Calculated properties

We ran r²SCAN+rVV10 on one triplet O2 molecule in reduced-density amorphous SiO2 (at one cell's bottleneck, centred 3.19 Å from the nearest atom of the undisturbed glass, closest contact O to O 3.19 Å) (remark: not checked against measurements; the glass is a bond-switching model; the search can miss sites where the gas takes an electron or reacts; what the saddle joins is unconfirmed; the top is approximate, as no saddle converged) and found that its barrier to permeation (highest point of the easiest path through the glass, relative to the free gas) is -0.16 eV, its barrier to diffusion (highest point of the easiest path through the glass, relative to the lowest site) is 0.11 eV and its zero-point correction to the barrier to permeation is 0.01 eV.